Computed values

scalar-relativistic ωB97M-V predicts that a two-atom system of uncharged In and Os in free space (lowest electronic state found, classical scattering by the repulsive part of the potential, by centre-of-mass energy) (remark: not checked against measurements) has a momentum-transfer cross section at 100 eV of 5.53 Å², a momentum-transfer cross section at 300 eV of 3.59 Å², a momentum-transfer cross section at 1000 eV of 2.08 Å² and a momentum-transfer cross section at 3000 eV of 1.18 Å².
scalar-relativistic LDA predicts that an isolated pair of neutral Ni and W atoms (lowest electronic state found, classical scattering by the repulsive part of the potential, by centre-of-mass energy) (remark: not checked against measurements) has a momentum-transfer cross section at 100 eV of 3.94 Å², a momentum-transfer cross section at 300 eV of 2.63 Å², a momentum-transfer cross section at 1000 eV of 1.56 Å² and a momentum-transfer cross section at 3000 eV of 0.879 Å².
scalar-relativistic ωB97M-V predicts that a two-atom system of uncharged Ni and Rh in free space (lowest electronic state found, classical scattering by the repulsive part of the potential, by centre-of-mass energy) (remark: not checked against measurements) has a momentum-transfer cross section at 100 eV of 3.84 Å², a momentum-transfer cross section at 300 eV of 2.45 Å², a momentum-transfer cross section at 1000 eV of 1.39 Å² and a momentum-transfer cross section at 3000 eV of 0.760 Å².
scalar-relativistic ωB97M-V predicts that a two-atom system of uncharged Co and Ru in free space (lowest electronic state found, classical scattering by the repulsive part of the potential, by centre-of-mass energy) (remark: not checked against measurements) has a momentum-transfer cross section at 100 eV of 3.65 Å², a momentum-transfer cross section at 300 eV of 2.38 Å², a momentum-transfer cross section at 1000 eV of 1.37 Å² and a momentum-transfer cross section at 3000 eV of 0.741 Å².